## tetragonal Ti₈Nb (I4/mmm), (0 0 1) surface, 8.0 Å slab
vdW-DF2 results
work function φ: 4.32 eV

## tetragonal Ta₄Ir (I4/m), (1 0 0) surface, 7.1 Å slab
PBEsol results
work function φ: 3.86 eV

## monoclinic Sr₂NiGe₂ (C2/m), (0 1 0) surface, 4.3 Å slab
SG4 results
work function φ: 2.39 eV

## monoclinic Pt₅Ni₄ (C2/m), (0 0 1) surface, 15.1 Å slab
r2SCAN results
work function φ: 4.77 eV

## CuZnBi, two-dimensional structure
PBEsol results
work function φ: 3.98 eV

## rhombohedral V₆Au (R-3), (10-10) surface, 12.9 Å slab
r2SCAN results
work function φ: 4.30 eV

## cubic LiNbOsSn (F-43m), (1 1 0) surface, 8.9 Å slab
HSE06 results
work function φ: 3.93 eV

## monoclinic Pd₃Au₄Cu (C2/m), (0 1 0) surface, 6.0 Å slab
HISS results
work function φ: 5.37 eV

## Ni2B (Fm-3m), (311) surface, 8.7 Å film
HSE06 results
work function φ: 4.37 eV

## trigonal CoCu₃In₆ (P3m1), (11-20) surface, 6.7 Å slab
HSE06 results
work function φ: 4.34 eV

## cubic IrRhIn₂ (Fm-3m), (1 1 0) surface, 9.1 Å slab
r2SCAN+SOC results
work function φ: 4.78 eV

## tetragonal TiVAl₂ (I4/mmm), (1 0 0) surface, 9.6 Å slab
PBEsol results
work function φ: 4.26 eV

## tetragonal MnFe₂Ni₃ (P4/mmm), (1 0 1) surface, 7.2 Å slab
PBEsol results
remark: doubtful
work function φ: 4.43 eV

## monoclinic NiCu (C2/m), (0 0 1) surface, 8.5 Å slab
PBEsol results
work function φ: 4.73 eV

## In₇GaSe₈, neutral Ga_Se (site 3 of 4) in a sheet, 32 atoms per supercell
PBEsol results
remark: doubtful
work function φ: 5.11 eV

## SnTiNb₂S₈, neutral Vac_Nb (site 1 of 2) in a sheet, 36 atoms per supercell
HSE06 results
remark: doubtful
work function φ: 5.75 eV